rhombohedral Se4TeZn5 [R3m] was studied in HSE06 hybrid DFT, where its ion-clamped dielectric constant equals 6.35, its refractive index equals 2.52, its birefringence equals 0.009, its sub-bandgap reflectance equals 0.187 and its electronic polarizability volume equals 36.5 Å³ per formula unit.

tetragonal Ag2CaF12 [P-4m2] was studied in HSE06 hybrid DFT, where its ion-clamped dielectric constant equals 2.85, its refractive index equals 1.69, its birefringence equals 0.040, its sub-bandgap reflectance equals 0.066 and its electronic polarizability volume equals 20.5 Å³ per formula unit.

Within HSE06 hybrid DFT, CoFeSb4O12 [Cmmm] is found to have an ion-clamped dielectric constant of 4.18, a refractive index of 2.04, a birefringence of 0.131, a sub-bandgap reflectance of 0.118 and an electronic polarizability volume of 25.2 Å³ per formula unit.

BaSrMgBi2 [Cmc21] was studied in r2SCAN and r2SCAN+rVV10, where its ion-clamped dielectric constant equals 10.2, its ionic dielectric constant ε_ion equals 6.76, its refractive index equals 3.20, its birefringence equals 0.046, its sub-bandgap reflectance equals 0.274 and its electronic polarizability volume equals 33.3 Å³ per formula unit.